With r2SCAN+D4, we obtain for Br1 H3 S1 in R3m, No. 160 (-3% uniaxial strain along [1-100]) (remark: doubtful: it relaxed to a cell whose proportions differ from the given one's by over 8%) a calculated E_gap of 4.80 eV.